An ordered monolayer of the phosphonic acid C4H11O3P (R-PO(OH)2 → RPO3H* + H*, R = butyl, H* on a surface anion) on clean RuO₂(110) surface (2-molecule cell, 3.4 molecules/nm²) was studied in r²SCAN+rVV10 on rev-vdW-DF2 geometries (remark: not checked against measurements; r2SCAN+rVV10's magnetism here may be an artefact; a proton has passed between the heads, so the equation gives their average form; without spin, though the layer may be magnetic), where its average reaction energy per adsorbate (uncoated surface and gas as reference, negative = favourable) equals -3.57 eV.

Within r2SCAN, migration of the iridium vacancy along the Σ3 (112)/[11̄0] symmetrical tilt boundary in IrAl with the CsCl structure (remark: not checked against measurements) is found to have an E_segr vs the same defect in bulk IrAl (<0 = bound) of 0.31 eV.

the gas-phase protolysis Ir(acac)3 + CH3OH → Ir(CH3O)(acac)2 + Hacac (Hacac: acetylacetone (enol), acac: acetylacetonate) was studied in ωB97X-D3(BJ), where its Δ_rS(298 K, 1 bar) equals 48.5 J/(mol K) and its ZPE correction to ΔH_rxn equals -0.5 kJ mol⁻¹.

An O atom (bonded to 3 Ga; 3.21 Å from the defect) at interstitial H (charge +1; as a hydroxyl; nearest metals Ga at 2.3 Å, Zn at 2.3 Å, Ga at 2.7 Å, Ga at 3.0 Å and Ga at 3.6 Å) in non-crystalline Ga-Zn oxide of metal composition Ga:Zn = 5:1 was studied in HSE06 on r²SCAN geometries (remark: such values missed their lab check; a learned potential made the glass), where its ¹⁷O quadrupolar coupling constant C_Q equals 6.69 MHz.

An O atom (bonded to 2 Ga; 3.58 Å from the defect) at an O vacancy (charge +2; the missing O was bonded to 2 In and 1 Ga; nearest metals In at 2.2 Å, In at 2.3 Å, Ga at 2.8 Å, Ga at 3.3 Å and Ga at 3.5 Å) in non-crystalline In-Ga oxide of metal composition In:Ga = 1:2 was studied in LAK on r²SCAN geometries (remark: such values missed their lab check; a learned potential made the glass; includes a lasting rearrangement of the glass), where its ¹⁷O quadrupolar coupling constant C_Q equals 4.63 MHz.

Within binary-encounter-Bethe (BEB) theory on G0W0 levels//ωB97X-D3(BJ), gaseous GaCl(NH2) (name: amidochlorogallium) (remark: not checked against measurements) is found to have a total ionization cross section at an incident electron energy of 10 eV of 0.115 Å², a total ionization cross section at an incident electron energy of 12 eV of 0.560 Å², a total ionization cross section at an incident electron energy of 15 eV of 1.89 Å², a total ionization cross section at an incident electron energy of 20 eV of 4.05 Å², a total ionization cross section at an incident electron energy of 30 eV of 6.79 Å² and a total ionization cross section at an incident electron energy of 50 eV of 8.94 Å².

a bilayer of GaSe-type Ga2SSe (Se-Ga-Ga-S from the bottom) on HfS2 in AbC CbbC stacking (stacking sequence read from the bottom up, capital letters denote anions, lattice-matched by strain) was studied in LDA (remark: not checked against measurements), where its energy relative to AbC AccA stacking equals 59.95 meV per unit cell, its d_int (distance between the layers' facing atomic planes) equals 3.549 Å and its electrostatic potential difference (vacuum above minus vacuum below) equals -13.2 mV.

Within PBE0-D3(BJ)//ωB97X-D3(BJ), the gas-phase dissociative ionization e⁻ + MnCp(CO)2(NH3) → MnCp(CO)(NH3) + CO⁺ + 2 e⁻ (remark: not checked against measurements; the double hybrid and the other functionals disagree; a ground state's spin is unsure) is found to have a thermochemical reaction threshold ΔE(0 K) of 15.54 eV.

Within RPBE//rev-vdW-DF2, the reaction Ru(chd)(CO)3* → Ru(chd)(CO)2* + CO* on Al/Ru-terminated RuAl(110) (chd: 1,3-cyclohexadiene) (remark: the barrier may be too low, as DFT didn't follow the whole path) is found to have a forward activation barrier from the adsorbed reactant of 0.15 eV and an apparent activation barrier, referenced to the gas-phase reactant of -1.19 eV.

aqueous Ta–N bond cleavage by HF and H₃O⁺ in the TaO(OH)₂-NHTaO(OH)₂ cluster model of an oxidized tantalum nitride surface (microsolvated by 3 additional H2O, c(preassociated etchant) = 1 mol/L, entering ligand first adds to the metal center) was studied in r²SCAN-D4/SMD//B3LYP-D4 (remark: this method missed its lab check; includes the metal's uptake of water; the metal may hold too few waters; forms with a further bridge, which can be much lower, were left out), where its complexation free energy at 25 °C (reactant complex minus separated reactants) equals -127.3 kJ mol⁻¹ and its Gibbs free energy change from the separated reactants to the product complex at 25 °C equals -243.8 kJ mol⁻¹.

Ta₅N₆ in #193 was studied in r²SCAN+rVV10 on rescaled r²SCAN geometries, where its E_form equals -1.4 eV per atom.

Within LDA, antipolar Pbca-Hf₀.₅Zr₀.₅O₂ with 6.25% of the host cations replaced by lanthanum and 3.12% by tungsten (0 GPa, Zr₁₅Hf₁₄La₂WO₆₄ quasirandom supercell, single configuration) (remark: not checked against measurements) is found to have a short lattice constant of the pseudocubic cell of 5.008 Å, a middle pseudocubic lattice parameter of 5.053 Å and a longest edge of the pseudocubic cell of 5.214 Å.

A substitutional Si impurity at the In site in InN (defects of charge +1 at 1×10²⁰ cm⁻³, 300 K, single-mode relaxation time approximation, no scattering by free electrons or holes) was studied in HSE06 (partly with r²SCAN force constants) + T-matrix and Boltzmann transport (remark: the same calculation in r2SCAN missed its lab check on dopants that give free carriers; the defect's scattering is probably a little low), where its phonon frequency at 50% cumulative lattice thermal conductivity equals 1.6 THz and its mean free path below which phonons carry 50% of the heat equals 490 nm.

Ge on Ga's site next to Ti on Ga's site in beta-Ga2O3 in C2/m (charge +1, spin 1/2, on the Ga site with 4 O at a mean 1.84 Å and the Ga site with 6 O at a mean 2.00 Å, about C1 symmetry, nucleus: Ti with 6 O at 1.96 to 2.13 Å, part of the defect and with the most spin) was studied in DD-PBE0 on HSE06 geometries, where its spin density integrated over the atom's Voronoi cell equals 0.903 electrons.

Within r²SCAN+rVV10, a gain peak (mostly the O-H stretch of hydrogen-bonded OH bonded to Si; the higher in wavenumber of 2 such) in the infrared difference spectrum (after less before, reacting groups only, field normal to the surface, 20 cm-1 line width) of the step O-H* + SiMe3(NEt2) → O-SiMe2(NEt2)* + CH4 on amorphous SiO₂ surface model (OH coverage = 4.1 nm⁻²) (cell area 1.5 nm²) (remark: such values missed their lab check in r2SCAN+rVV10; one small patch, and a learned potential made the glass; the product may have lower forms) is found to have a harm. freq. of 3471 cm-1.

Within r2SCAN, the recoil ejection of F from the surface of initially clean asymmetric-dimer Ge(100)-p(2×2) with HF added to a coverage of 0.8 × 10¹⁴ cm⁻² (F knocked outward at 0° to the surface normal, no atom higher, 1 F-Ge bond to the substrate, 1.28 nm² supercell at 0 K) (remark: this method missed its lab check on differences between elements' cohesive energies) is found to have a rigid dissociation energy for loss of neutral F (no atoms relaxed) of 4.87 eV.

A substitutional Co impurity at the Y site in C-type Y₂O₃ (6-fold O-coordinated Y site, mean distance 2.28 Å, total magnetic moment 4 μB for q = 0 and 3 μB for q = -1) was studied in DD-r²SCAN (remark: the host also self-traps holes; such values missed their lab check), where its vertical luminescence energy for valence-band hole capture, initial defect charge -1 equals 1.44 eV and its optical ionization energy (vertical) for hole detrapping from charge 0 equals 3.98 eV.

An O atom (bonded to 1 Ga at 1.97 Å, 2 Zn at 1.98 to 2.06 Å and 1 In at 2.14 Å; 2.6 Å from the defect's centre; 3.5 Å into the amorphous InGaZn4O7 from the interface) at an O vacancy (charge 0; 2.7 Å into the amorphous InGaZn4O7 from the interface) in a stack of amorphous InGaZn₄O₇ with an amorphous HfO₂ overlayer was studied in PBEsol ΔSCF on HSE06 geometries (remark: atoms' shifts narrowly missed their lab check; one small model of the interface), where its change in the same atom's O 1s binding energy on introducing the defect equals -0.28 eV, its initial-state contribution to the O 1s core-level shift relative to the same atom without the defect equals -0.02 eV and its final-state contribution to the O 1s core-level shift relative to the same atom without the defect equals -0.26 eV.

Within PBEsol on r²SCAN geometries, a substitutional Ti impurity at the Al site in NbAl₃ in #139 (most stable of the symmetry-inequivalent sites, chemical-potential limits from the pure elements or the onset of spontaneous vacancies, other compounds neglected) (remark: not checked against measurements) is found to have a defect formation energy of dissolved Ti, Nb-rich chemical potentials, bulk Ti reference of -0.05 eV and a defect formation energy of dissolved Ti, Al-rich chemical potentials, bulk Ti reference of 0.52 eV.

the gas-phase ligand exchange Hf(N(CH3)2)4 + AlCl3 → Hf(N(CH3)2)3Cl + Al(N(CH3)2)Cl2 was studied in r²SCAN-D4//ωB97X-D3(BJ) (remark: not checked against measurements), where its enthalpy of reaction at 298 K equals -67.4 kJ mol⁻¹.

gaseous GaBr3(C2H4) (name: tribromo(ethylene)gallium) was studied in binary-encounter-Bethe (BEB) theory on G0W0 levels//ωB97X-D3(BJ) (remark: not checked against measurements), where its total ionization cross section at an incident electron energy of 12 eV equals 1.07 Å², its total ionization cross section at an incident electron energy of 15 eV equals 4.32 Å², its total ionization cross section at an incident electron energy of 20 eV equals 9.38 Å², its total ionization cross section at an incident electron energy of 30 eV equals 15.7 Å², its total ionization cross section at an incident electron energy of 50 eV equals 20.2 Å² and its total ionization cross section at an incident electron energy of 70 eV equals 20.7 Å².

An O atom (bonded to 1 In, 1 Ga and 2 Zn; 3.01 Å from the defect) at interstitial H (charge +1; as a hydroxyl; nearest metals Zn at 2.6 Å, In at 2.6 Å, In at 2.7 Å, Zn at 2.9 Å and Ga at 3.2 Å) in amorphous InGaZnO₄ generated with a cooling rate of 270 K/ps was studied in r2SCAN (remark: not checked against measurements; a learned potential made the glass; includes a lasting rearrangement of the glass; without the cell's charged background, about 0.2 eV higher per unit of positive charge; with the core hole its sign may differ), where its initial-state O 1s core-level shift (CLS) from the mean O binding energy in the defect-free film equals -0.11 eV and its initial-state oxygen 1s core-electron binding energy minus that of the same atom without the defect equals 0.03 eV.

Within rev-vdW-DF2, SnSSe (S-Sn-Se upward) on SnSe₂, AbC BaC stacked heterobilayer (stacking sequence read from the bottom up, capital letters denote anions, lattice-matched by strain) (remark: not checked against measurements) is found to have an electrostatic potential difference (vacuum above minus vacuum below) of 147.4 mV, an interlayer C-mode frequency (rigid-layer approximation) of 20.1 cm-1 and a rigid-layer breathing mode frequency of 27.9 cm-1.

V_O–2H complex near the interface of a-SiO₂ on a-InGaZnO₄ (within non-crystalline SiO₂, 5.6 Å from interface no. 1) was studied in HSE06 (remark: one site in one model; includes a wider rearrangement of the stack; an unsure charge correction; not checked against measurements), where its total detachment energy of 2 H to free atoms at unchanged charge state +2 equals 3.94 eV.

Within r2SCAN, an O atom (bonded to 4 In; 3.40 Å from the defect) at an O vacancy with one H 4.1 Å away (charge +1; as H on metal; the missing O was bonded to 4 In; the metals nearest to the vacant site are In at 2.2 Å, In at 2.3 Å, In at 2.5 Å, In at 2.7 Å and Zn at 2.9 Å) in non-crystalline In-Zn oxide of metal composition In:Zn = 5:1 (remark: such values missed their lab check; a learned potential made the glass; the sign means little, as η is near 1) is found to have a ¹⁷O quadrupolar coupling constant C_Q of -2.93 MHz and a η_Q of 0.93.

HF/Al-terminated Al₃Ti(110) with an F precoverage of 15.0 nm⁻² (surface cell area 1.4 nm²) was studied in rev-vdW-DF2 (remark: the surface itself rearranges; the layer rearranges into a lower form than its reference; may include a further rebuilding of the surface), where its intramolecular F–H bond length of the adsorbed species equals 0.94 Å.

Within ωB97M-V/SMD//B3LYP-D4, the third transition state in the aqueous cleavage of the Zr-O bond of Zr(OSiH3)2(OH)-OSiH3 (a cluster model of a silicate of Zr) by H3PO4 (3 further explicit waters, etchant at 1 mol/L, a path on which the metal first binds the new group; at this point: Zr-O breaks) is found to have a Zr-O WBO (bond to leaving group) of 0.14, an IAO partial charge of the central Zr of 1.76 e and an IAO charge q(O) of the leaving atom of -0.89 e.

diffusion of Cl along the fcc Ag Σ5 (210)[001] symmetric tilt GB was studied in PBEsol (remark: the same calculation in r2SCAN missed its lab check), where its activation energy for migration of the Cl–vacancy pair on Ag sites along [001] equals 0.45 eV, its activation energy for migration of the Cl–vacancy pair on Ag sites along [12̄0] equals 0.62 eV and its chlorine interstitial or interstitialcy migration barrier in the [001] direction equals 0.28 eV.

the reaction SiH3CH3* → SiH2CH3* + H* on Si-terminated CoSi2(111) precovered with 1.8 PF3 per nm² (1.12 nm² cell) was studied in harmonic transition-state theory on optB88-vdW//rev-vdW-DF2 (remark: the same calculation in rev-vdW-DF2 missed its lab check on clean surfaces' barriers; any barrier to entering the layer is left out), where its log10 of the reactive sticking coefficient at 300 °C, neglecting site blocking by the layer equals -4.3.

Within HSE06, a substitutional Lu impurity at the Hf site in o-HfO₂ in #29 (charge +1, spin 1, about C1 symmetry, nucleus: O with 3 Hf at 2.07 to 2.17 Å, 2.73 Å from the atom with the most spin) (remark: a lower, rearranged state exists; the electron may be partly the host's own) is found to have a ¹⁷O isotropic hyperfine coupling constant of -3.48 MHz, a uniaxial hyperfine constant b of the oxygen-17 nucleus (A∥ = a + 2b) of -4.01 MHz, a C_Q(¹⁷O) of 0.95 MHz, a quadrupolar asymmetry parameter η_Q of 0.66, a spin density integrated over the atom's Voronoi cell of 0.045 electrons and a s-orbital spin population in the atom's PAW sphere of 0.001 electrons.

F_O in amorphous In-Ga-Zn-O (In:Ga:Zn = 4:2:3) (O site originally coordinated by Zn (1.94 Å) and three In (2.12, 2.24 and 2.28 Å)) was studied in DD-PBE0 (remark: a learned potential made the glass; not checked against measurements; one site in one model), where its Fermi level, counted upwards from the conduction band minimum, at which the ion takes two electrons and parts into a neutral O vacancy and a distant ion (charge +1) equals 0.15 eV.

Within rev-vdW-DF2, hydrogen loss from adsorbed CHC (CHC* → C2* + H*) on the Mo/Si-terminated (110) slab of tetragonal MoSi₂ (remark: not checked against measurements) is found to have an energy of reaction with all species adsorbed separately of 0.21 eV.